First-principles data

DFT-PBE run on CsCa4Bi3 (P4/mmm) finished: magnetic moment per atom = 0.00 μB/atom
r2SCAN+U run on MnZnF4 (Cmmm) finished: mean atomic volume = 12.3 Å^3/atom
DFT-HSE06 run on RhK2F6 (P-3m1) finished: computed direct gap E_g^dir = 2.36 eV
r2SCAN+U+rVV10 run on WCoMgCl7 (C2/m) finished: E_f = -1.38 eV per atom